First-principles data

revPBE predicts that Ga5AlN6 [Cm] has a mean atomic volume of 12 Å³/atom.